Simulation summary

When Cr1 Mn2 O9 Sr3 (space group No. 160) is calculated with r2SCAN meta-GGA, the highest spin moment of any atom is 2.780 μ_B.
When Ge1 N2 O1 Si1 (space group No. 9) is calculated with GGA-PBE, the static dielectric constant is 6.9.